First-principles data

Al7BN8 (space group Cm), interstitial Co, an ordered alloy by hybrid DFT (HSE06) -> nearest-neighbor Co-N distance (charge state +3) 1.97 Å, nearest-neighbor Co-N distance (charge state +2) 1.92 Å, nearest-neighbor Co-B distance (charge state +1) 1.86 Å, nearest-neighbor Co-B distance (charge state 0) 1.77 Å, nearest-neighbor Co-B distance (charge state -1) 1.77 Å